an AlGaNSb(010) slab (Cc) (3.7 Å thin film) was studied in DFT-HSE06, where its conduction band minimum below the vacuum level equals 3.37 eV.